Simulation summary

rock-salt MgO with 2 Y for Mg and 1 Mg vacancy in 16 formula units, lowest arrangement found, stress-free, space group C2, pseudocubic axes a ≤ b ≤ c, single domain at 0 K and fixed strain; GGA-PBEsol (remark: not checked against measurements; r2SCAN+rVV10 misses the rise in permittivity seen in real (Be,Mg)O films); permittivity between fields of ±1 MV/cm (along c) 14.5; polarization induced by 1 MV/cm (along c) 1.20 μC/cm²; energy density stored at 1 MV/cm (along c) 0.60 J/cm³
oxygen vacancy near the HfO₂/GaN(0001) interface, 3.0 Å into the amorphous HfO2 from interface 1, the Ga face, (0001), of GaN against HfO2, at a site bonded to 3 Hf; HISS (remark: one site in one model; one charge is only metastable; the glass itself may hold the carrier; includes a wider rearrangement of the stack; the defect moves or rebonds away from this site; a lower structure may be missing; the same calculation in HSE06 missed its lab check); transition level above valence band of GaN (+2/+1) 4.33 eV
AlHI₂ adsorbate on Al/Cu-terminated θ-phase CuAl₂(101); rev-vdW-DF2; shortest bond from adsorbate Al to surface Cu 2.36 Å; shortest bond from adsorbate I to surface Al 2.68 Å; Al-H bond length within the adsorbate 1.59 Å; longest Al-I bond length within the adsorbate 2.92 Å
amorphous Ga-Zn-O with Ga:Zn = 5:1, O atom (neighbours Ga at 1.80 Å (which has 4 O), Ga at 1.86 Å (6 O), Ga at 2.33 Å (5 O); 3.69 Å from the defect) at an O vacancy (charge 0; the missing O was bonded to 3 Ga; nearest metals Ga at 1.3 Å, Ga at 1.4 Å, Ga at 3.0 Å, Ga at 3.2 Å and Ga at 3.5 Å); HSE06 on r2SCAN geometries (remark: such values missed their lab check; a learned potential made the glass; includes a lasting rearrangement of the glass); quadrupole coupling C_Q of ¹⁷O 4.29 MHz; field-gradient asymmetry η 0.79
h-BN in #194, C–Mg defect pair (C_{B}–Mg_{B}), at the measured lattice, charge 0, C1 symmetry, local vibrational mode: the only one, mainly a stretch of N-C; r²SCAN (remark: may lie within the host's longitudinal optical band); harmonic wavenumber 1595 cm-1; harmonic wavenumber (¹³C in place of ¹²C at the defect's C) 1571 cm-1; harmonic wavenumber (¹⁵N in place of ¹⁴N at an N 1.30 Å from the defect's C) 1581 cm-1
thermal ALD of ZrSi₂ from the precursor ZrI₄ and the co-reactant SiH₃Cl on Si-terminated ZrSi₂(021) (axes c < a < b), doses: 10 Pa for 2 s then 100 Pa for 10 s, with 5 s purges; a mean-field microkinetic model on r2SCAN+rVV10//rev-vdW-DF2 (worse than guessing on published processes) (remark: this model missed its lab check; some by-products' volatility is assumed; no growth of ZrSi2; that may be false, as this functional puts deposition too far uphill; not yet steady); net Si growth per cycle (300 °C) 0.0074 atoms/nm²; net Zr growth per cycle (300 °C) 0.00 atoms/nm²
hydroxylated rutile SnO₂(110) with 4.7 terminal and 4.7 bridging OH groups per nm², reaction O-H* + WF6 → O-WF5* + HF (first ligand exchange), 1.29 nm² cell; ωB97M-V//r2SCAN+rVV10 (remark: r2SCAN+rVV10 missed its lab check on barriers; sensitive to the slab's thickness); activation barrier (from an intermediate) 0.83 eV; transition-state energy (relative to the separated reactants) -0.44 eV; reverse barrier (from an intermediate) 0.85 eV; overall barrier (largest rise from any state to a later one, desorption included) 1.08 eV
HCOOH* → HCOO* + H* on Ru(10-15) with 2.4 Me-amd per nm², 1.69 nm² cell, Me-amd: N,N'-dimethylacetamidinate; rev-vdW-DF2 (remark: this method missed its lab check on clean surfaces' barriers; the clean surface's cell may differ in width); energy of the transition state less that on the clean surface, both relative to the gas 0.29 eV
the second transition state in the aqueous cleavage of the Si-N bond of Si(NH2)2(OH)-N(SiH3)2 (a cluster model of silicon nitride) by HO2⁻ (keeping its O-O bond), 3 further explicit waters, etchant at 1 mol/L, associative path; at this point: H transfer; B3LYP-D4/C-PCM; Si-N distance (bond to the leaving group) 1.995 Å; magnitude of the imaginary frequency 680 cm-1
cleavage of Hf–O in Hf(OH)₃–OY(OH)₂(H₂O) by H₂O₂ (aq., O–O intact), doped or mixed HfO₂ cluster model, 3 further explicit waters, etchant at 1 mol/L, a path on which the metal first binds the new group; ωB97M-V/SMD//B3LYP-D4 (remark: this method missed its lab check; the metal has fewer neighbors than in many solids, so may react far more easily than its film; the metal may hold too few waters; ωB97M-V's barriers on metals are below measured ones; forms with a further bridge, which can be much lower, were left out); gas-phase electronic part of the Gibbs energy barrier at 25 °C 142.2 kJ/mol; continuum solvation part of the Gibbs energy barrier at 25 °C -78.9 kJ/mol; zero-point part of the Gibbs energy barrier at 25 °C -3.3 kJ/mol; thermal enthalpy part of the Gibbs energy barrier at 25 °C -1.1 kJ/mol; entropic (-TΔS) part of the Gibbs energy barrier at 25 °C 2.3 kJ/mol
adsorbed Mo(C₆H₆)(CO)₃ on Mo(110) with preadsorbed CO at 9.1 per nm², 1.75 nm² cell; RPBE//rev-vdW-DF2 (remark: the same calculation in rev-vdW-DF2 missed its lab check on clean surfaces); adsorption energy (negative if bound) -1.08 eV
α-AlF3(01-12) at its sixfold site, reaction Al(HCOO)* + 2 F* → Al vacancy + AlF2(HCOO)(g) at a top Al atom (originally bonded to 6 F), 1.92 nm² cell; ωB97M-V//r2SCAN+rVV10 (remark: not checked against measurements); desorption energy of the etch product 6.32 eV